* amorphous SiO2 surface with an OH density of 4.1 nm⁻², MoO2Cl2 adsorbed on a full inhibitor layer of (dimethylamino)dimethyl(octyl)silane (bound by SiMe2(nOct)(NMe2) + H* → SiC10H23* + C2H7N; 2.8 per nm²), 1.45 nm² surface unit cell, gas-phase pressure of 10 Pa: transition-state theory on optB88-vdW//r2SCAN+rVV10 (remark: not checked against measurements; one patch of a glass that a learned potential made; the slab has a lower form; with estimated vibrations) log10 of the equilibrium fractional coverage of the molecular (non-dissociated) precursor state at 400 °C, ignoring its reactions -7.0
* bare Ru(0001) slab, tricarbonyl(trimethylenemethane)ruthenium adsorbed on a full inhibitor layer of diethyl disulfide (bound by Et2S2 → 2 C2H5S*; 2.5 per nm²), less one molecule per cell,, 1.57 nm² supercell: r2SCAN+rVV10 nearest-neighbour distance from the molecule's C to surface Ru 2.14 Å, height of the precursor Ru atom above the topmost heavy atom of the undisturbed layer 0.4 Å, q_Bader of the adsorbed molecule -0.85 e
* amorphous HfO2 with 6.7 OH per nm², reaction O-H* + ZnEt2 → O-ZnEt* + C2H6 (ZnEt2 = diethylzinc) at a full inhibitor layer of (dimethylamino)trimethylsilane (bound by SiMe3(NMe2) + H* → SiC3H9* + C2H7N; 2.5 per nm²), 1.19 nm² cell: optB88-vdW//r2SCAN+rVV10 (remark: not checked against measurements; one patch of a glass that a learned potential made) E_TS − E(separated reactants) -0.03 eV, E_a from the adsorbed state 0.68 eV, ΔE_TS, inhibited minus uninhibited surface, each at its best site 0.28 eV, final-state energy with products adsorbed, relative to reactants at infinite separation -1.90 eV, ΔE, separated reactants → separated products -1.60 eV
* W(110), with half a layer of O in threefold hollows (2×1), reaction Hf(NMe2)4 → Hf(NMe2)3* + NMe2* (Hf(NMe2)4 = tetrakis(dimethylamido)hafnium) at a full inhibitor layer of butanethiol (bound by BuSH → C4H9S* + ½ H2; 5.3 per nm²), less one molecule per cell,, 1.70 nm² cell, gas at 10 Pa: transition-state theory on optB88-vdW//r2SCAN+rVV10 (remark: not checked against measurements; from a constrained structure, not a true saddle; the reference layer relaxed to a lower form; with estimated vibrations) log10(k/s⁻¹) from the adsorbed state at 250 °C -22.7
* clean TiN(100), reaction Co(iPr-amd)2 → C16H33CoN4* + H* (by C-H scission, with the H going to the surface's N; Co(iPr-amd)2 = bis(N,N'-diisopropylacetamidinato)cobalt), 1.78 nm² supercell: optB88-vdW//r2SCAN+rVV10 (remark: r2SCAN+rVV10 missed its lab check on barriers; the adsorbed molecule has a nearly broken bond) E_a from the adsorbed state 1.21 eV
* bare Cu(111) slab, reaction [C4H7O2]* + HfCl4 → Cl* + [C4H7O2]HfCl3* at a full inhibitor layer of butanoic acid (bound by nPrCOOH → C4H7O2* + ½ H2; 6.1 per nm²), 1.48 nm² surface unit cell, gas-phase pressure of 10 Pa: transition-state theory on optB88-vdW//r2SCAN+rVV10 (remark: not checked against measurements; from a constrained structure, not a true saddle; the top may be a constrained point on the way into the layer; with estimated vibrations) Arrhenius activation energy of the surface reaction starting from the adsorbed state at 250 °C 1.80 eV, log10(k/s⁻¹) from the adsorbed state at 250 °C -4.6, log10 k_r (reverse reaction, k_r in s⁻¹) at 250 °C 2.3, log10(r_fwd / s⁻¹) per site at 250 °C, reverse reaction neglected -13.2
* F/NH-terminated amorphous Si3N4 (4.3 F nm⁻², 4.3 NH nm⁻²), reaction Ru(PhEt)(Et-chd) → Ru(PhEt)* + Et-chd (Ru(PhEt)(Et-chd) = (1-ethyl-1,4-cyclohexadiene)(ethylbenzene)ruthenium), 1.16 nm² supercell: r2SCAN+rVV10 (remark: not checked against measurements; its edge-sharing tetrahedra may be unusually reactive; one patch of a glass that a learned potential made; the slab has a lower form) final-state energy with products adsorbed, relative to reactants at infinite separation -0.01 eV, ΔE, separated reactants → separated products 0.47 eV, ΔE_des (gaseous product) 0.48 eV
* wurtzite CoO(0001) with 5.7 bridging OH per nm² (a model of cobalt's native oxide), carrying the product of Ru(dmbd)(CO)3 → Ru(dmbd)(CO)2* + CO, reaction Ru(dmbd)(CO)2* + H2 → Ru(dmbd)(CO)2(H2) (which leaves the surface), 1.40 nm² surface unit cell, gas-phase pressure of 10 Pa: transition-state theory on HSE06-D3(BJ)//r2SCAN+rVV10 (remark: not checked against measurements) Arrhenius activation energy of the surface reaction starting from the adsorbed state at 250 °C 1.21 eV, log10(k/s⁻¹) from the adsorbed state at 250 °C -0.1, decadic logarithm of the reaction probability per incident molecule at 250 °C -12.8
* Si(100)-(2×1), with one NH2 and one H on each dimer, and every NH2 on the same side of the row, (cyclopentadienyl)tris(dimethylamido)hafnium adsorbed, 1.18 nm² cell: transition-state theory on ωB97M-V//r2SCAN+rVV10 (remark: not checked against measurements) molecular desorption activation energy from the local Arrhenius slope at 250 °C 0.76 eV, log10[k_des,mol (s⁻¹)] at 150 °C 10.2, log10[k_des,mol (s⁻¹)] at 250 °C 12.0
* bare Co(0001) slab, reaction Hf(NMe2)4 → Hf(NMe2)3* + NMe2* (Hf(NMe2)4 = tetrakis(dimethylamido)hafnium) at a full inhibitor layer of butylphosphonic acid (bound by BuPO3H2 → PC4H10O3* + ½ H2; 5.4 per nm²), less one molecule per cell,, 1.47 nm² supercell: optB88-vdW//r2SCAN+rVV10 (remark: not checked against measurements; a structure isn't fully relaxed; from a constrained structure, not a true saddle; the inhibitors move aside, over an unknown barrier) E_TS − E(separated reactants) 4.48 eV, E_a from the adsorbed state 5.44 eV
* bare Pt(111) slab, reaction C5H14NSi* → CH2* + C4H12NSi* at a full inhibitor layer of (dimethylamino)trimethylsilane (bound by SiMe3(NMe2) → SiC5H14N* + ½ H2; 1.8 per nm²), 1.67 nm² supercell: r2SCAN+rVV10 q_Bader of the reacting Si atom at the transition state 2.85 e, q_Bader of the reacting C atom at the transition state -0.82 e, q_Bader of the reacting N atom at the transition state -1.30 e
* amorphous WO3 slab with a surface OH density of 4.1 per nm², modeling the native oxide on tungsten, reaction O-H* + MoCl5 → O-MoCl4* + HCl at a full inhibitor layer of acetic acid (bound by AcOH + OH* → C2H3O2* + H2O; 3.4 per nm²), 1.46 nm² surface unit cell, gas-phase pressure of 10 Pa: transition-state theory on optB88-vdW//r2SCAN+rVV10 (remark: not checked against measurements; a product has no bond to the surface, and might desorb; a surface atom is drawn up, over an unknown barrier; an unconfirmed saddle; may be too low, as electrons probably enter the slab's coarsely sampled conduction band; one patch of a glass that a learned potential made; with estimated vibrations) log10 of the site-normalised net rate (s⁻¹) at 250 °C, parallel reactions not considered -6.1, log10 of the site-normalised net rate (s⁻¹) at 400 °C, parallel reactions not considered -4.8, log10 of the site-normalised net rate (s⁻¹) at 550 °C, parallel reactions not considered -3.9
* bare Mo(110) slab, reaction [C12H28NSi]* + MoO2Cl2 → Cl* + [C12H28NSi]MoO2Cl* at a full inhibitor layer of (dimethylamino)dimethyl(octyl)silane (bound by SiMe2(nOct)(NMe2) → SiC12H28N* + ½ H2; 2.6 per nm²), 1.54 nm² surface unit cell, gas-phase pressure of 10 Pa: transition-state theory on r2SCAN+rVV10 (remark: not checked against measurements; from a constrained structure, not a true saddle; the adsorbed precursor is ionized, so this holds only at about one per cell; the top may be a constrained point on the way into the layer; with estimated vibrations) log10 of the prefactor of the reaction from the adsorbed state in s⁻¹ at 400 °C 11.5, log10(k/s⁻¹) from the adsorbed state at 400 °C -0.4
* monoclinic ZrO2(-111) terminated by 4.5 bridging OH per nm² and carrying the product of the step O-H* + MoOF4 → O-MoOF3* + HF, reaction MoOF3* + H2 → MoHOF2* + HF, 1.33 nm² surface unit cell, gas-phase pressure of 10 Pa: transition-state theory on ωB97M-V//r2SCAN+rVV10 (remark: not checked against measurements; includes a rearrangement of the surface; the saddle may be that of another motion) Arrhenius activation energy of the surface reaction starting from the adsorbed state at 250 °C 1.31 eV, log10(k/s⁻¹) from the adsorbed state at 250 °C -0.3
* hydroxylated wz-ZnO(0001) slab with a bridging OH surface density of 5.6 nm⁻², reaction Hf(NMe2)4 → Hf(NMe2)3* + NMe2* (Hf(NMe2)4 = tetrakis(dimethylamido)hafnium) at a full inhibitor layer of (dimethylamino)trimethylsilane (bound by SiMe3(NMe2) + H* → SiC3H9* + C2H7N; 2.8 per nm²), less one molecule per cell,, 1.44 nm² supercell: r2SCAN+rVV10 (remark: not checked against measurements; a surface atom is drawn up, over an unknown barrier; other bonds change too; the polar slab has an unscreened field) final-state energy with products adsorbed, relative to reactants at infinite separation -2.03 eV
* amorphous Al2O3 surface with an OH density of 7.2 nm⁻², reaction O-H* + Hf(NMe2)4 → O-Hf(NMe2)3* + HNMe2 (Hf(NMe2)4 = tetrakis(dimethylamido)hafnium) at a full inhibitor layer of bis(dimethylamino)dimethylsilane (bound by SiMe2(NMe2)2 + H* → SiC4H12N* + C2H7N; 1.8 per nm²), 1.11 nm² surface unit cell, gas-phase pressure of 10 Pa: transition-state theory on r2SCAN+rVV10 (remark: not checked against measurements; from a constrained structure, not a true saddle; one patch of a glass that a learned potential made; the slab has a lower form; the top may be a constrained point on the way into the layer; with estimated vibrations) log10 of the site-normalised net rate (s⁻¹) at 150 °C, parallel reactions not considered -4.9, log10 of the site-normalised net rate (s⁻¹) at 250 °C, parallel reactions not considered -5.3, log10 of the site-normalised net rate (s⁻¹) at 350 °C, parallel reactions not considered -5.6